| Compound | System | Theory | Wiberg bond order from Pt to the ligand's sulfuryl O | Lowest Wiberg bond order from Pt to water | Highest Wiberg bond order from Pt to water |
|---|---|---|---|---|---|
| water-solvated [Pt(SO4)(H2O)3] complex | square planar, singlet, ligand bound by 1 sulfuryl O; ligand, in any protonation state: sulfate | ωB97M-V/SMD//B3LYP-D4 with no outer waters | 0.46 | 0.32 | 0.40 |